Computed values

crystal, space group, case, theory, remark, result
BN, F4̄3m, "Si-vacancy pair (Si_B–V_B), in its lowest form at each charge", DFT-r2SCAN, not checked against measurements, "Ω_rel at q = 0 7.7 Å3; (dE_f/dε_∥)_min over orientations, (001) biaxial strain, tension positive, q = 0 -333 meV/%; max. slope of formation energy vs. (001) biaxial tensile strain across orientational variants of the defect, charge 0 -226 meV/%; strain sensitivity of the defect formation energy under [110] uniaxial tensile stress, signed minimum over orientations (q = 0) -178 meV/%; dE_f/dε for uniaxial stress ∥ [110] (ε > 0 in tension, q = 0, max. over orientations) -106 meV/%"
Cl diffusion along the symmetric tilt grain boundary of hcp Ru with boundary plane (101̄1) and tilt axis [12̄10], -, -, RPBE, the same calculation in r2SCAN missed its lab check, "activation enthalpy of diffusion in the [12̄10] direction, including any defect formation enthalpy 2.41 eV; activation enthalpy of diffusion in the [101̄2̄] direction, including any defect formation enthalpy 3.47 eV; activation energy in the easiest direction minus the bulk value -1.41 eV; activation enthalpy of s·δ·D_gb relative to volume diffusion, lowest-energy direction -2.02 eV"
HfO2, Pca21, "Al on Hf's site next to Ta on Hf's site, charge -1, spin 1/2, about C1 symmetry, nucleus: Hf with 7 O at 2.08 to 2.26 Å, 3.36 Å from the atom with the most spin", DFT-HSE06, hardly checked against measurements for such a metal; the electron may be partly the host's own; the isotropic part lacks core polarization, isotropic hyperfine coupling constant of ¹⁷⁷Hf 14.0 MHz; ¹⁷⁷Hf anisotropic hyperfine parameter b (A∥ = a + 2b) -0.42 MHz
amorphous Ga-Zn oxide (Ga:Zn = 2:1), -, "O atom (bonded to 2 Ga and 1 Zn; 3.17 Å from the defect) at an O vacancy (charge +2; the missing O was bonded to 3 Ga; nearest metals Ga at 2.0 Å, Ga at 2.5 Å, Ga at 3.1 Å, Ga at 3.5 Å and Ga at 3.5 Å)", DFT-r2SCAN, such values missed their lab check; a learned potential made the glass, ¹⁷O C_Q 5.29 MHz; quadrupolar asymmetry parameter η_Q 0.25
c-BAs, -, "H in an interstitial position (Hᵢ), net spin 1 μB at charge 0 and 0 μB at charge -1, in a metastable form at charge -1", HISS, -, configuration coordinate displacement ΔQ for the 0/-1 transition 1.94 amu^½ Å; maximum ionic displacement between the 0 and -1 charge states 0.22 Å
low-cristobalite SiO₂(101) (single-silanol coverage: 4.9 nm⁻²), -, "band of the rock of CH3 bonded to Si (the highest in wavenumber of 3 such; 3 modes per cell) at the reacting site before the step O-SiMe3* + ZrCp(NMe2)3 → O-Zr(C5H5)(NMe2)2* + SiMe3(NMe2) (earlier: SiMe3(NMe2) binds at O-H and loses NMe2 as HNMe2), 1.6 nm² cell", r²SCAN+rVV10, not checked against measurements, surface-normal component of the infrared intensity per cell 36 km/mol
polar Pca2_1 Hf₀.₅Zr₀.₅O₂(001) slab between the O faces of two RuO₂(100) electrodes shorted together, -, "8 cation planes thick, ordered alloy, rutile RuO2 strained to fit the film, abrupt single-domain model, polarization counted from cubic fluorite, with 1/2 H added for each outermost cation at its top interface, polarized away from the top interface", PBEsol with a finer k-mesh on r²SCAN+rVV10 geometries, not checked against measurements; an energy is sensitive to spin; the reference film became distorted at an interface; includes any change in the interface's reconstruction, "H uptake energy of the interface relative to the stoichiometric interface and H₂ at 0 K, uncorrected -1.31 eV per H added"
β-Si₃N₄(0001) with 6.0 NH₂/nm² and 6.0 NH/nm², -, "band of the Si-N stretch of NH2 bonded to Hf and Si (4 modes per cell) at the reacting site after the step N-HfCl3* + N2H4 → N-HfCl2(NHNH2)* + HCl (earlier: HfCl4 binds at N-H and loses Cl as HCl), 1.5 nm² cell", DFT-PBEsol, such values missed their lab check in r2SCAN+rVV10; the product may have lower forms, intensity-weighted band center in the harmonic approximation 787 cm⁻¹
wurtzite AlN, P6₃mc, "Hf-Zr pair (Hf_Al–Zr_Al), charge 0, spin 1, about Cs symmetry, nucleus: Zr with 5 N at 2.09 to 2.79 Å, part of the defect and with the most spin", DD-PBE0 on HSE06 geometries, not checked against measurements; the ground state is unsure, e²qQ/h (⁹¹Zr) -24.6 MHz
hydroxylated α-Al₂O₃(0001) surface with 15.3 bridging OH groups per nm², -, "band of the O-H stretch of hydrogen-bonded OH bonded to three Al (one mode per cell) at the reacting site after the step O-SiMe3* + Al2Me6 → O-Al2Me5* + SiMe4 (earlier: SiMe3(NMe2) binds at O-H and loses NMe2 as HNMe2), 1.4 nm² cell", DFT-PBEsol, not checked against measurements; the product may have lower forms, surface-normal component of the infrared intensity per cell 3.4 km/mol
the reaction AlH3(N(CH3)3)* → AlH2(N(CH3)3)* + H* on Al/Co-terminated CoAl(110) precovered with 6.6 CO per nm², -, 0.91 nm² cell, rev-vdW-DF2, the saddle has no imaginary mode on a rigid slab, breaking Al-H bond distance at the TS 3.50 Å; net atomic Bader charges summed over the adsorbate in the transition state 0.46 e; ZPE correction to the forward barrier -0.05 eV
amorphous InGaZnO_x (In/Ga/Zn molar ratio 1/2/1), -, "In atom (bonded to 6 O at 2.04 to 2.41 Å), defect-free, quenched sample 8", DFT-r2SCAN, "such values missed their lab check, which had only other elements; a learned potential made the glass", QCC C_Q for In-115 -313 MHz; quadrupolar asymmetry parameter η_Q 0.50